Calculated properties

Formula, Symmetry, Functional, Remark, Result
TaNb2Cr2Mo, Cmmm, HSE06, without LO-TO splitting, highest-frequency Γ mode without LO–TO splitting 277 1/cm
Ag₂HfAs₂, No. 164, r2SCAN, -, mean atomic volume 20.0 Å^3/atom